Relaxed structures from a DFT study of an adlayer of NH2 on Rh(100)

They can include metastable forms and reference structures, such as a clean host or a free molecule. Learned potentials proposed many of the starting structures, and made any amorphous part.

A slab (H28N14Rh80), relaxed in rev-vdW-DF2 with the first 48 atoms held:
122
Lattice="10.7803 0 0 0 10.7803 0 0 0 22.5" pbc="T T F"
Rh 0 0 6
Rh 2.695 0 6
Rh 5.39 0 6
Rh 8.085 0 6
Rh 0 2.695 6
Rh 2.695 2.695 6
Rh 5.39 2.695 6
Rh 8.085 2.695 6
Rh 0 5.39 6
Rh 2.695 5.39 6
Rh 5.39 5.39 6
Rh 8.085 5.39 6
Rh 0 8.085 6
Rh 2.695 8.085 6
Rh 5.39 8.085 6
Rh 8.085 8.085 6
Rh 1.347 1.347 7.906
Rh 4.043 1.347 7.906
Rh 6.738 1.347 7.906
Rh 9.433 1.347 7.906
Rh 1.347 4.043 7.906
Rh 4.043 4.043 7.906
Rh 6.738 4.043 7.906
Rh 9.433 4.043 7.906
Rh 1.347 6.738 7.906
Rh 4.043 6.738 7.906
Rh 6.738 6.738 7.906
Rh 9.433 6.738 7.906
Rh 1.347 9.433 7.906
Rh 4.043 9.433 7.906
Rh 6.738 9.433 7.906
Rh 9.433 9.433 7.906
Rh 0 0 9.811
Rh 2.695 0 9.811
Rh 5.39 0 9.811
Rh 8.085 0 9.811
Rh 0 2.695 9.811
Rh 2.695 2.695 9.811
Rh 5.39 2.695 9.811
Rh 8.085 2.695 9.811
Rh 0 5.39 9.811
Rh 2.695 5.39 9.811
Rh 5.39 5.39 9.811
Rh 8.085 5.39 9.811
Rh 0 8.085 9.811
Rh 2.695 8.085 9.811
Rh 5.39 8.085 9.811
Rh 8.085 8.085 9.811
Rh 4.052 1.344 11.729
Rh 6.738 1.319 11.695
Rh 1.344 1.371 11.743
Rh 9.42 1.352 11.717
Rh 1.352 4.019 11.743
Rh 4.056 4.038 11.717
Rh 9.424 4.046 11.729
Rh 6.738 4.071 11.695
Rh 1.347 6.709 11.695
Rh 4.029 6.742 11.717
Rh 9.442 6.734 11.73
Rh 6.734 6.761 11.743
Rh 4.034 9.436 11.73
Rh 6.742 9.409 11.743
Rh 9.446 9.428 11.717
Rh 1.348 9.461 11.695
Rh 2.738 2.693 13.609
Rh 5.392 2.677 13.551
Rh 8.083 2.713 13.551
Rh 10.737 2.697 13.609
Rh 0.002 8.067 13.552
Rh 2.693 8.104 13.552
Rh 5.347 8.088 13.609
Rh 8.129 8.083 13.609
Rh 2.68 0.025 13.727
Rh 8.095 0.051 13.685
Rh 5.38 5.339 13.685
Rh 0.015 5.365 13.727
Rh 2.705 5.441 13.685
Rh 8.07 5.416 13.726
Rh 10.771 10.729 13.685
Rh 5.405 10.755 13.726
N 6.738 2.695 15.128
N 1.347 8.085 15.128
N 4.043 0 15.194
N 9.433 0 15.169
N 1.306 0.289 15.17
N 1.389 5.101 15.17
N 4.043 5.391 15.169
N 9.433 5.39 15.194
N 6.696 5.678 15.169
N 6.779 10.492 15.169
H 0.995 1.219 15.521
H 1.7 4.171 15.521
H 6.384 6.609 15.52
H 7.092 9.562 15.52
H 9.607 0.833 15.748
H 6.773 1.878 15.734
N 10.525 2.574 15.68
N 2.95 2.816 15.68
H 6.703 3.511 15.735
H 3.869 4.558 15.748
H 4.217 6.224 15.747
H 1.382 7.268 15.735
N 5.137 7.964 15.68
N 8.338 8.206 15.68
H 1.312 8.902 15.735
H 9.259 9.947 15.748
H 4.013 0.844 15.773
H 9.463 4.546 15.773
H 9.402 6.235 15.773
H 4.074 9.935 15.772
H 3.947 2.728 15.925
H 9.529 2.663 15.926
H 4.141 8.054 15.928
H 9.334 8.117 15.927
H 6.758 0.339 15.983
H 6.718 5.051 15.984
H 1.369 5.729 15.984
H 1.327 10.442 15.984
H 2.472 2.062 16.183
H 0.225 3.327 16.184
H 7.858 7.452 16.182
H 5.619 8.717 16.183

A slab (H28N14Rh80), relaxed in rev-vdW-DF2 with the first 48 atoms held:
122
Lattice="10.7803 0 0 0 10.7803 0 0 0 22.5" pbc="T T F"
Rh 0 0 6
Rh 2.695 0 6
Rh 5.39 0 6
Rh 8.085 0 6
Rh 0 2.695 6
Rh 2.695 2.695 6
Rh 5.39 2.695 6
Rh 8.085 2.695 6
Rh 0 5.39 6
Rh 2.695 5.39 6
Rh 5.39 5.39 6
Rh 8.085 5.39 6
Rh 0 8.085 6
Rh 2.695 8.085 6
Rh 5.39 8.085 6
Rh 8.085 8.085 6
Rh 1.347 1.347 7.906
Rh 4.043 1.347 7.906
Rh 6.738 1.347 7.906
Rh 9.433 1.347 7.906
Rh 1.347 4.043 7.906
Rh 4.043 4.043 7.906
Rh 6.738 4.043 7.906
Rh 9.433 4.043 7.906
Rh 1.347 6.738 7.906
Rh 4.043 6.738 7.906
Rh 6.738 6.738 7.906
Rh 9.433 6.738 7.906
Rh 1.347 9.433 7.906
Rh 4.043 9.433 7.906
Rh 6.738 9.433 7.906
Rh 9.433 9.433 7.906
Rh 0 0 9.811
Rh 2.695 0 9.811
Rh 5.39 0 9.811
Rh 8.085 0 9.811
Rh 0 2.695 9.811
Rh 2.695 2.695 9.811
Rh 5.39 2.695 9.811
Rh 8.085 2.695 9.811
Rh 0 5.39 9.811
Rh 2.695 5.39 9.811
Rh 5.39 5.39 9.811
Rh 8.085 5.39 9.811
Rh 0 8.085 9.811
Rh 2.695 8.085 9.811
Rh 5.39 8.085 9.811
Rh 8.085 8.085 9.811
Rh 1.343 1.343 11.74
Rh 9.418 1.331 11.742
Rh 4.043 1.374 11.683
Rh 6.721 1.353 11.721
Rh 1.322 4.027 11.717
Rh 6.755 4.05 11.707
Rh 9.454 4.027 11.724
Rh 4.044 4.056 11.74
Rh 1.328 6.739 11.706
Rh 4.049 6.719 11.731
Rh 6.756 6.735 11.71
Rh 9.459 6.762 11.725
Rh 1.349 9.437 11.728
Rh 4.045 9.409 11.679
Rh 6.726 9.429 11.728
Rh 9.426 9.459 11.738
Rh 2.704 0.004 13.532
Rh 2.715 5.387 13.527
Rh 8.075 5.405 13.518
Rh 5.38 10.77 13.547
Rh 8.03 0.005 13.624
Rh 5.433 5.388 13.604
Rh 0 10.776 13.64
Rh 2.7 2.707 13.714
Rh 5.365 2.655 13.7
Rh 10.778 2.652 13.743
Rh 8.049 2.753 13.679
Rh 0.039 8.097 13.715
Rh 2.716 8.083 13.662
Rh 5.379 8.076 13.711
Rh 8.079 8.085 13.694
Rh 0.009 5.378 13.772
N 4.009 7.675 15.146
N 9.441 8.344 15.147
N 4.039 10.743 15.125
N 1.382 2.373 15.181
N 9.374 2.467 15.168
N 6.712 2.704 15.166
N 4.036 3.037 15.176
N 1.527 5.403 15.186
N 9.257 5.417 15.174
N 6.733 8.122 15.178
N 1.427 8.438 15.151
H 3.936 6.678 15.377
H 9.473 9.332 15.419
H 1.323 1.396 15.545
H 9.063 1.544 15.524
H 4.263 3.982 15.527
H 1.486 9.419 15.454
N 7.733 0.158 15.701
H 6.905 1.868 15.74
H 6.521 3.545 15.737
N 5.747 5.276 15.7
H 6.796 8.982 15.732
H 4.022 9.905 15.706
N 0.176 0.037 15.751
H 4.019 0.766 15.753
H 1.592 4.59 15.799
H 9.177 4.612 15.795
H 1.52 6.225 15.791
H 9.224 6.243 15.768
H 6.697 7.287 15.772
H 6.734 0.035 15.921
H 6.76 5.382 15.852
H 4.012 2.408 15.987
H 1.372 3.006 15.992
H 9.421 3.099 15.976
H 1.462 7.841 15.987
H 9.456 7.775 16.004
H 3.972 8.229 16.012
H 10.388 0.751 16.213
H 5.318 6.006 16.28
H 0.045 9.971 16.313
H 8.237 10.275 16.302

A slab (H28N14Rh80), relaxed in rev-vdW-DF2 with the first 48 atoms held:
122
Lattice="10.7803 0 0 0 10.7803 0 0 0 22.5" pbc="T T F"
Rh 0 0 6
Rh 2.695 0 6
Rh 5.39 0 6
Rh 8.085 0 6
Rh 0 2.695 6
Rh 2.695 2.695 6
Rh 5.39 2.695 6
Rh 8.085 2.695 6
Rh 0 5.39 6
Rh 2.695 5.39 6
Rh 5.39 5.39 6
Rh 8.085 5.39 6
Rh 0 8.085 6
Rh 2.695 8.085 6
Rh 5.39 8.085 6
Rh 8.085 8.085 6
Rh 1.347 1.347 7.906
Rh 4.043 1.347 7.906
Rh 6.738 1.347 7.906
Rh 9.433 1.347 7.906
Rh 1.347 4.043 7.906
Rh 4.043 4.043 7.906
Rh 6.738 4.043 7.906
Rh 9.433 4.043 7.906
Rh 1.347 6.738 7.906
Rh 4.043 6.738 7.906
Rh 6.738 6.738 7.906
Rh 9.433 6.738 7.906
Rh 1.347 9.433 7.906
Rh 4.043 9.433 7.906
Rh 6.738 9.433 7.906
Rh 9.433 9.433 7.906
Rh 0 0 9.811
Rh 2.695 0 9.811
Rh 5.39 0 9.811
Rh 8.085 0 9.811
Rh 0 2.695 9.811
Rh 2.695 2.695 9.811
Rh 5.39 2.695 9.811
Rh 8.085 2.695 9.811
Rh 0 5.39 9.811
Rh 2.695 5.39 9.811
Rh 5.39 5.39 9.811
Rh 8.085 5.39 9.811
Rh 0 8.085 9.811
Rh 2.695 8.085 9.811
Rh 5.39 8.085 9.811
Rh 8.085 8.085 9.811
Rh 1.331 1.325 11.736
Rh 9.412 1.343 11.731
Rh 4.04 1.362 11.68
Rh 6.719 1.362 11.728
Rh 1.337 4.011 11.692
Rh 4.037 4.048 11.739
Rh 9.44 4.045 11.731
Rh 6.743 4.077 11.724
Rh 6.761 6.727 11.729
Rh 1.352 6.751 11.686
Rh 9.456 6.758 11.738
Rh 1.347 9.429 11.738
Rh 4.053 9.404 11.687
Rh 6.735 9.437 11.735
Rh 9.428 9.465 11.72
Rh 4.061 6.712 11.752
Rh 0.017 5.381 13.546
Rh 2.703 10.769 13.532
Rh 8.045 0.031 13.63
Rh 2.693 5.375 13.557
Rh 5.403 5.377 13.646
Rh 8.137 5.417 13.62
Rh 5.387 10.773 13.553
Rh 10.76 10.764 13.623
Rh 2.644 2.661 13.681
Rh 5.341 2.658 13.698
Rh 10.744 2.676 13.745
Rh 8.031 2.76 13.67
Rh 0.056 8.083 13.738
Rh 2.733 8.066 13.687
Rh 5.415 8.067 13.727
Rh 8.123 8.142 13.659
N 3.968 2.985 15.141
N 1.339 5.394 15.14
N 4.044 10.75 15.124
N 1.349 2.348 15.172
N 9.345 2.662 15.175
N 6.689 2.778 15.153
N 4.045 7.71 15.164
N 9.449 8.022 15.16
N 6.799 8.171 15.167
N 1.444 8.45 15.17
H 3.936 3.968 15.414
H 1.27 1.373 15.539
H 4.103 6.728 15.458
H 1.492 9.432 15.476
H 6.484 3.681 15.645
N 0.115 0.02 15.696
N 7.825 0.222 15.692
H 4.026 0.777 15.745
H 9.063 1.801 15.679
N 8.459 5.551 15.664
H 1.289 6.227 15.725
H 9.202 7.147 15.677
H 6.832 9.043 15.705
H 4.034 9.92 15.714
H 6.859 1.98 15.781
H 9.291 3.48 15.788
H 1.302 4.586 15.761
N 5.571 5.255 15.753
H 7.003 7.364 15.77
H 9.425 8.845 15.77
H 9.404 5.244 15.931
H 6.842 0.094 15.972
H 3.946 2.411 15.992
H 1.401 2.981 15.981
H 1.5 7.852 16.004
H 4.024 8.296 16.009
H 10.264 0.705 16.119
H 7.782 4.978 16.181
H 6.023 6.079 16.157
H 10.692 9.923 16.183
H 8.366 10.314 16.226
H 4.727 5.14 16.332

A slab (H28N14Rh80), relaxed in rev-vdW-DF2 with the first 48 atoms held:
122
Lattice="10.7803 0 0 0 10.7803 0 0 0 22.5" pbc="T T F"
Rh 0 0 6
Rh 2.695 0 6
Rh 5.39 0 6
Rh 8.085 0 6
Rh 0 2.695 6
Rh 2.695 2.695 6
Rh 5.39 2.695 6
Rh 8.085 2.695 6
Rh 0 5.39 6
Rh 2.695 5.39 6
Rh 5.39 5.39 6
Rh 8.085 5.39 6
Rh 0 8.085 6
Rh 2.695 8.085 6
Rh 5.39 8.085 6
Rh 8.085 8.085 6
Rh 1.347 1.347 7.906
Rh 4.043 1.347 7.906
Rh 6.738 1.347 7.906
Rh 9.433 1.347 7.906
Rh 1.347 4.043 7.906
Rh 4.043 4.043 7.906
Rh 6.738 4.043 7.906
Rh 9.433 4.043 7.906
Rh 1.347 6.738 7.906
Rh 4.043 6.738 7.906
Rh 6.738 6.738 7.906
Rh 9.433 6.738 7.906
Rh 1.347 9.433 7.906
Rh 4.043 9.433 7.906
Rh 6.738 9.433 7.906
Rh 9.433 9.433 7.906
Rh 0 0 9.811
Rh 2.695 0 9.811
Rh 5.39 0 9.811
Rh 8.085 0 9.811
Rh 0 2.695 9.811
Rh 2.695 2.695 9.811
Rh 5.39 2.695 9.811
Rh 8.085 2.695 9.811
Rh 0 5.39 9.811
Rh 2.695 5.39 9.811
Rh 5.39 5.39 9.811
Rh 8.085 5.39 9.811
Rh 0 8.085 9.811
Rh 2.695 8.085 9.811
Rh 5.39 8.085 9.811
Rh 8.085 8.085 9.811
Rh 4.052 1.344 11.73
Rh 6.738 1.319 11.695
Rh 1.344 1.371 11.743
Rh 9.42 1.352 11.717
Rh 1.352 4.019 11.743
Rh 4.056 4.038 11.717
Rh 9.424 4.046 11.729
Rh 6.738 4.071 11.695
Rh 1.347 6.709 11.695
Rh 4.03 6.742 11.717
Rh 9.442 6.734 11.729
Rh 6.734 6.761 11.743
Rh 4.034 9.436 11.73
Rh 6.742 9.409 11.743
Rh 9.446 9.428 11.717
Rh 1.347 9.461 11.695
Rh 2.739 2.693 13.609
Rh 5.392 2.677 13.552
Rh 8.084 2.714 13.551
Rh 10.737 2.698 13.609
Rh 0.002 8.067 13.551
Rh 2.693 8.104 13.552
Rh 5.347 8.088 13.609
Rh 8.129 8.083 13.609
Rh 2.68 0.026 13.726
Rh 8.095 0.051 13.685
Rh 5.381 5.34 13.685
Rh 0.014 5.365 13.727
Rh 2.704 5.441 13.685
Rh 8.07 5.416 13.727
Rh 10.771 10.729 13.685
Rh 5.405 10.755 13.727
N 6.738 2.696 15.128
N 1.347 8.085 15.128
N 4.042 -0.001 15.194
N 9.433 0 15.169
N 1.306 0.289 15.17
N 1.389 5.102 15.17
N 4.043 5.389 15.169
N 9.432 5.39 15.194
N 6.696 5.679 15.17
N 6.779 10.492 15.17
H 0.994 1.219 15.52
H 1.701 4.171 15.521
H 6.384 6.609 15.521
H 7.092 9.562 15.521
H 9.607 0.833 15.748
H 6.774 1.879 15.734
N 10.527 2.574 15.68
N 2.95 2.816 15.68
H 6.705 3.512 15.735
H 3.869 4.556 15.747
H 4.215 6.222 15.748
H 1.381 7.269 15.735
N 5.138 7.964 15.68
N 8.34 8.206 15.68
H 1.313 8.902 15.735
H 9.259 9.947 15.747
H 4.012 0.843 15.774
H 9.463 4.544 15.773
H 9.402 6.234 15.774
H 4.072 9.934 15.772
H 3.946 2.727 15.927
H 9.531 2.661 15.928
H 4.141 8.051 15.928
H 9.336 8.118 15.928
H 6.757 0.34 15.984
H 6.717 5.051 15.984
H 1.369 5.729 15.984
H 1.327 10.442 15.984
H 2.47 2.062 16.183
H 0.226 3.328 16.183
H 7.86 7.453 16.184
H 5.616 8.719 16.183

A slab (H32N16Rh80), relaxed in rev-vdW-DF2 with the first 48 atoms held:
128
Lattice="10.7803 0 0 0 10.7803 0 0 0 22.5" pbc="T T F"
Rh 0 0 6
Rh 2.695 0 6
Rh 5.39 0 6
Rh 8.085 0 6
Rh 0 2.695 6
Rh 2.695 2.695 6
Rh 5.39 2.695 6
Rh 8.085 2.695 6
Rh 0 5.39 6
Rh 2.695 5.39 6
Rh 5.39 5.39 6
Rh 8.085 5.39 6
Rh 0 8.085 6
Rh 2.695 8.085 6
Rh 5.39 8.085 6
Rh 8.085 8.085 6
Rh 1.347 1.347 7.906
Rh 4.043 1.347 7.906
Rh 6.738 1.347 7.906
Rh 9.433 1.347 7.906
Rh 1.347 4.043 7.906
Rh 4.043 4.043 7.906
Rh 6.738 4.043 7.906
Rh 9.433 4.043 7.906
Rh 1.347 6.738 7.906
Rh 4.043 6.738 7.906
Rh 6.738 6.738 7.906
Rh 9.433 6.738 7.906
Rh 1.347 9.433 7.906
Rh 4.043 9.433 7.906
Rh 6.738 9.433 7.906
Rh 9.433 9.433 7.906
Rh 0 0 9.811
Rh 2.695 0 9.811
Rh 5.39 0 9.811
Rh 8.085 0 9.811
Rh 0 2.695 9.811
Rh 2.695 2.695 9.811
Rh 5.39 2.695 9.811
Rh 8.085 2.695 9.811
Rh 0 5.39 9.811
Rh 2.695 5.39 9.811
Rh 5.39 5.39 9.811
Rh 8.085 5.39 9.811
Rh 0 8.085 9.811
Rh 2.695 8.085 9.811
Rh 5.39 8.085 9.811
Rh 8.085 8.085 9.811
Rh 1.354 1.333 11.726
Rh 6.737 1.349 11.712
Rh 9.453 1.337 11.712
Rh 4.059 1.358 11.749
Rh 1.332 4.032 11.749
Rh 9.434 4.041 11.712
Rh 4.037 4.057 11.726
Rh 6.718 4.053 11.712
Rh 1.328 6.727 11.712
Rh 4.044 6.739 11.713
Rh 6.722 6.748 11.749
Rh 9.427 6.723 11.726
Rh 1.346 9.431 11.713
Rh 4.062 9.444 11.712
Rh 6.744 9.447 11.726
Rh 9.449 9.422 11.749
Rh 5.421 0.012 13.607
Rh 5.394 2.733 13.592
Rh 8.085 2.695 13.594
Rh 10.778 2.657 13.591
Rh 5.36 5.402 13.606
Rh 10.75 5.378 13.607
Rh 0.003 8.046 13.591
Rh 2.695 8.085 13.595
Rh 5.387 8.123 13.591
Rh 0.03 10.768 13.607
Rh 8.095 0.005 13.709
Rh 2.696 2.695 13.714
Rh 2.686 5.394 13.71
Rh 8.076 5.386 13.71
Rh 8.085 8.085 13.714
Rh 2.705 10.776 13.71
N 8.147 1.411 15.125
N 8.026 3.979 15.125
N 2.634 6.8 15.126
N 2.756 9.37 15.126
N 2.898 1.339 15.175
N 2.495 4.05 15.175
N 7.885 6.729 15.175
N 8.286 9.441 15.175
N 5.436 0.112 15.643
H 3.821 1.236 15.623
H 9.046 1.668 15.597
N 10.613 2.604 15.615
N 5.561 2.785 15.616
H 7.128 3.721 15.599
H 1.573 4.151 15.624
N 10.735 5.276 15.643
N 5.344 5.503 15.642
H 6.962 6.629 15.624
H 1.735 7.057 15.599
N 0.168 7.994 15.615
N 5.223 8.175 15.615
H 3.654 9.114 15.6
H 9.209 9.542 15.623
N 0.046 10.666 15.643
H 8.827 3.831 15.749
H 7.347 1.559 15.75
H 3.434 6.947 15.752
H 1.956 9.224 15.751
H 2.168 1.368 15.895
H 5.486 1.783 15.914
H 10.687 3.605 15.913
H 3.226 4.021 15.893
H 8.616 6.756 15.893
H 5.293 7.173 15.911
H 0.096 8.996 15.912
H 7.555 9.416 15.893
H 0.993 0.012 16.013
H 0.633 2.139 16.05
H 4.397 5.375 16.013
H 9.787 5.398 16.013
H 6.029 8.633 16.048
H 6.385 10.776 16.012
H 10.278 0.633 16.077
H 4.762 3.25 16.053
H 5.894 4.757 16.076
H 0.5 6.026 16.076
H 10.146 7.532 16.05
H 4.896 10.138 16.075

A slab (H32N16Rh80), relaxed in rev-vdW-DF2 with the first 48 atoms held:
128
Lattice="10.7803 0 0 0 10.7803 0 0 0 22.5" pbc="T T F"
Rh 0 0 6
Rh 2.695 0 6
Rh 5.39 0 6
Rh 8.085 0 6
Rh 0 2.695 6
Rh 2.695 2.695 6
Rh 5.39 2.695 6
Rh 8.085 2.695 6
Rh 0 5.39 6
Rh 2.695 5.39 6
Rh 5.39 5.39 6
Rh 8.085 5.39 6
Rh 0 8.085 6
Rh 2.695 8.085 6
Rh 5.39 8.085 6
Rh 8.085 8.085 6
Rh 1.347 1.347 7.906
Rh 4.043 1.347 7.906
Rh 6.738 1.347 7.906
Rh 9.433 1.347 7.906
Rh 1.347 4.043 7.906
Rh 4.043 4.043 7.906
Rh 6.738 4.043 7.906
Rh 9.433 4.043 7.906
Rh 1.347 6.738 7.906
Rh 4.043 6.738 7.906
Rh 6.738 6.738 7.906
Rh 9.433 6.738 7.906
Rh 1.347 9.433 7.906
Rh 4.043 9.433 7.906
Rh 6.738 9.433 7.906
Rh 9.433 9.433 7.906
Rh 0 0 9.811
Rh 2.695 0 9.811
Rh 5.39 0 9.811
Rh 8.085 0 9.811
Rh 0 2.695 9.811
Rh 2.695 2.695 9.811
Rh 5.39 2.695 9.811
Rh 8.085 2.695 9.811
Rh 0 5.39 9.811
Rh 2.695 5.39 9.811
Rh 5.39 5.39 9.811
Rh 8.085 5.39 9.811
Rh 0 8.085 9.811
Rh 2.695 8.085 9.811
Rh 5.39 8.085 9.811
Rh 8.085 8.085 9.811
Rh 1.345 1.335 11.722
Rh 4.031 1.383 11.699
Rh 6.764 1.371 11.706
Rh 1.334 4.036 11.729
Rh 6.733 4.045 11.729
Rh 9.438 4.036 11.723
Rh 4.052 4.057 11.719
Rh 1.342 6.741 11.71
Rh 4.066 6.74 11.713
Rh 9.448 6.733 11.718
Rh 1.347 9.437 11.729
Rh 4.046 9.411 11.686
Rh 6.769 9.41 11.715
Rh 9.437 1.331 11.756
Rh 6.741 6.737 11.755
Rh 9.444 9.429 11.78
Rh 5.324 0.006 13.405
Rh 0.036 2.671 13.578
Rh 5.396 2.708 13.594
Rh 2.653 5.416 13.643
Rh 5.379 5.386 13.628
Rh 10.773 5.384 13.605
Rh 0.036 8.049 13.601
Rh 2.763 8.111 13.646
Rh 5.403 8.085 13.622
Rh 10.775 10.777 13.627
Rh 2.705 0.031 13.683
Rh 2.71 2.726 13.713
Rh 8.052 2.672 13.685
Rh 8.109 5.396 13.666
Rh 8.11 8.11 13.734
Rh 7.987 0.009 14.006
N 6.243 0 15.11
N 8.163 4.052 15.139
N 2.666 6.767 15.109
N 2.846 9.445 15.14
N 2.971 1.361 15.155
N 2.695 4.111 15.151
N 7.933 6.712 15.16
N 8.407 1.482 15.265
N 8.461 9.345 15.28
H 5.997 0.873 15.633
H 3.921 1.382 15.561
H 9.377 1.808 15.581
N 10.775 2.643 15.597
N 0.015 5.28 15.647
H 7.02 6.542 15.594
H 1.785 7.071 15.604
N 0.288 7.982 15.623
H 9.425 9.428 15.622
H 3.749 9.492 15.625
H 5.989 9.891 15.617
N 5.426 2.505 15.664
H 9.015 3.924 15.693
H 1.853 4.147 15.737
H 3.562 4.369 15.669
N 5.193 5.359 15.681
H 3.463 6.589 15.73
N 5.415 8.318 15.707
N 0.151 10.664 15.666
H 7.357 4.157 15.762
H 2.078 9.319 15.807
H 2.286 1.389 15.919
H 0.087 3.653 15.886
H 8.666 6.73 15.875
H 0.265 8.984 15.929
H 1.084 0.129 16.005
H 7.736 1.546 16.039
H 0.745 2.114 16.041
H 6.313 2.815 16.071
H 4.714 3.087 16.114
H 9.891 5.52 16.065
H 0.67 5.945 16.061
H 5.322 6.282 16.102
H 10.282 7.527 16.094
H 7.811 9.27 16.071
H 10.288 0.508 16.156
H 5.776 4.707 16.21
H 4.599 7.97 16.222
H 6.236 7.962 16.206

A slab (H32N16Rh80), relaxed in rev-vdW-DF2 with the first 48 atoms held:
128
Lattice="10.7803 0 0 0 10.7803 0 0 0 22.5" pbc="T T F"
Rh 0 0 6
Rh 2.695 0 6
Rh 5.39 0 6
Rh 8.085 0 6
Rh 0 2.695 6
Rh 2.695 2.695 6
Rh 5.39 2.695 6
Rh 8.085 2.695 6
Rh 0 5.39 6
Rh 2.695 5.39 6
Rh 5.39 5.39 6
Rh 8.085 5.39 6
Rh 0 8.085 6
Rh 2.695 8.085 6
Rh 5.39 8.085 6
Rh 8.085 8.085 6
Rh 1.347 1.347 7.906
Rh 4.043 1.347 7.906
Rh 6.738 1.347 7.906
Rh 9.433 1.347 7.906
Rh 1.347 4.043 7.906
Rh 4.043 4.043 7.906
Rh 6.738 4.043 7.906
Rh 9.433 4.043 7.906
Rh 1.347 6.738 7.906
Rh 4.043 6.738 7.906
Rh 6.738 6.738 7.906
Rh 9.433 6.738 7.906
Rh 1.347 9.433 7.906
Rh 4.043 9.433 7.906
Rh 6.738 9.433 7.906
Rh 9.433 9.433 7.906
Rh 0 0 9.811
Rh 2.695 0 9.811
Rh 5.39 0 9.811
Rh 8.085 0 9.811
Rh 0 2.695 9.811
Rh 2.695 2.695 9.811
Rh 5.39 2.695 9.811
Rh 8.085 2.695 9.811
Rh 0 5.39 9.811
Rh 2.695 5.39 9.811
Rh 5.39 5.39 9.811
Rh 8.085 5.39 9.811
Rh 0 8.085 9.811
Rh 2.695 8.085 9.811
Rh 5.39 8.085 9.811
Rh 8.085 8.085 9.811
Rh 1.321 1.331 11.72
Rh 4.016 1.332 11.721
Rh 6.712 1.331 11.72
Rh 9.406 1.332 11.721
Rh 1.334 4.042 11.711
Rh 4.029 4.043 11.712
Rh 6.724 4.042 11.712
Rh 9.419 4.043 11.712
Rh 1.366 6.736 11.715
Rh 4.061 6.737 11.715
Rh 6.756 6.736 11.715
Rh 9.451 6.737 11.715
Rh 1.368 9.442 11.72
Rh 4.063 9.442 11.719
Rh 6.758 9.442 11.72
Rh 9.453 9.442 11.719
Rh 2.684 10.778 13.615
Rh 5.378 10.778 13.615
Rh 8.074 10.778 13.615
Rh 10.769 10.778 13.615
Rh 2.611 2.696 13.666
Rh 5.308 2.696 13.665
Rh 8.001 2.696 13.666
Rh 10.698 2.696 13.665
Rh 2.693 5.394 13.67
Rh 5.388 5.394 13.67
Rh 8.083 5.394 13.67
Rh 10.778 5.394 13.67
Rh 0.125 8.087 13.683
Rh 2.821 8.087 13.685
Rh 5.515 8.087 13.683
Rh 8.211 8.088 13.685
N 1.255 2.454 15.133
N 3.952 2.455 15.13
N 6.645 2.454 15.133
N 9.342 2.454 15.13
N 1.484 8.265 15.148
N 4.181 8.265 15.15
N 6.875 8.265 15.148
N 9.572 8.265 15.15
N 4.038 5.35 15.165
N 9.428 5.349 15.165
N 1.344 5.352 15.164
N 6.734 5.352 15.164
H 1.126 1.474 15.4
H 3.827 1.473 15.394
H 6.516 1.474 15.4
H 9.217 1.472 15.393
H 1.72 9.21 15.539
H 4.423 9.21 15.539
H 7.11 9.21 15.539
H 9.813 9.209 15.54
H 1.383 4.514 15.74
H 4.076 4.511 15.741
H 6.774 4.514 15.74
H 9.466 4.511 15.74
N 2.61 10.666 15.706
N 5.306 10.666 15.708
N 8 10.666 15.706
N 10.697 10.666 15.708
H 1.299 6.141 15.81
H 3.993 6.138 15.81
H 6.689 6.14 15.81
H 9.383 6.137 15.811
H 1.503 7.616 15.944
H 4.204 7.614 15.945
H 6.895 7.615 15.944
H 9.593 7.614 15.944
H 1.208 3.017 15.994
H 3.91 3.014 15.993
H 6.596 3.017 15.994
H 9.301 3.012 15.994
H 0.832 10.397 16.091
H 3.52 10.385 16.092
H 6.222 10.397 16.091
H 8.91 10.385 16.092
H 2.37 0.739 16.223
H 5.055 0.733 16.229
H 7.76 0.739 16.222
H 10.445 0.733 16.229
